Crystal, Symmetry, System, Method, Volume [Å³/atom]
trigonal Zn2PCl, P3m1, biaxially strained by -0.75% in the (0001) plane, PBEsol+D3(BJ), 20.4